We ran r²SCAN on the (100) surface of Sc2Co2Zn (Immm) (5.9 Å film) and found that its theoretical bandgap energy is 0.0 eV. When an orthorhombic PdZn5(010) slab (Cmmm, orthorhombic) (11.5 Å thin film) is calculated with r²SCAN, the surface formation energy is 1.2 J m⁻². We ran MS-PBEl on the Zn_Ge defect in rhombohedral Sr2NiGe (R3m, rhombohedral) (1-in-7 replacement) (remark: doubtful: it includes the strain energy of another functional's geometry) and found that its substitution energy is 1.1 eV. We ran HSEsol+SOC on a tetragonal Ca2Ag(101) slab (I4/mcm, tetragonal) (12.2 Å thin film) (remark: doubtful) and found that its electronic DOS in a window of about ±0.2 eV centered on the Fermi energy is 0.655 states/eV per atom. We ran MACE-MPA-0 (machine-learned potential) on the Al_In^{×} defect (site 1 of 3) in monoclinic Sc4In3AlN8 (Pm, monoclinic) (32-atom supercell, elemental reference states) and found that its ΔEf is -2.6 eV. We ran r²SCAN on hexagonal SnAsSe3 (P6_3mc, hexagonal) and found that its electronic DOS in a window of about ±0.2 eV centered on the Fermi energy is 0.501 states/eV per atom. When a (100)-oriented slab of La2Pd2Sn (thickness ≈ 12 Å, indices referred to the ordered cell, Lu substituted for the outermost La) is calculated with GGA-PBEsol, the ⟨dNN⟩ is 2.852 Å, the thickness t measured between outermost atomic centres is 9.646 Å and the nearest-neighbour separation between a substitutional atom and the host film is 2.747 Å. When a rhombohedral SrMgPd4Sn2(11-20) slab (R-3m, rhombohedral) (6.8 Å thin film) is calculated with r²SCAN, the work function φ is 3.9 eV. Experimentally, Si0.5Ge0.5 (alloy, amorphous) has an optical gap of 1.43 eV (film, hydrogenated a-Si,Ge:H, about 50 at.% Ge, magnetron sputtered, Tauc plot). We ran HSE on hexagonal ordered Si0.5Ge0.5 (P6_3mc, hexagonal) and found that its theoretical maximum gap around the Fermi energy is 0.833 eV and its theoretical HOMO-LUMO gap is 0.833 eV. When RbKNaLiTe2 (Pmm2) is calculated with GGA-PBEsol, the electron effective mass is 0.22 m_0. We ran GGA-PBEsol on a neutral Pd interstitial in PdNiCuIn2 (P3m1) (30-atom cell, from the pure elements) and found that its ΔEf is -1.7 eV. We ran TASK on a B19 TiPd(100) slab (6.8 Å thin film) and found that its theoretical bandgap energy is 0.0 eV.